Simulation summary

According to r²SCAN+rVV10, a zircon-type HfSiO<sub>4</sub>(101)/tetragonal CdZnTe<sub>2</sub>(100) [zincblende (110)] junction has a separation work of 0.52 J/m², a minimum atom–atom distance between film and substrate of 2.38 Å and a dipole potential step across the interface of -0.74 eV.

At the r²SCAN+rVV10 level, Pca21 CoAsS(010) on P21/c ZnAs2(100) shows a separation work of 0.95 J/m², a minimum atom–atom distance between film and substrate of 2.40 Å and a dipole potential step across the interface of 0.74 eV.

At the r²SCAN+rVV10 level, Ti(0001) in contact with Li<sub>2</sub>O(111) (remark: this method failed a lab check: a work of adhesion's change between two substrates) shows an ideal work of separation (W<sub>sep</sub>) of 1.15 J/m², a work of adhesion (capped at twice the metal surface energy) of 1.15 J/m² and a contact angle θ of 121 deg.

At the r²SCAN+rVV10 level, a C15 NdPt<sub>2</sub>(100)/cubic TmAu(100) junction shows a separation work of 3.19 J/m², a minimum atom–atom distance between film and substrate of 2.60 Å and a work function of the film minus that of the substrate of 0.63 eV.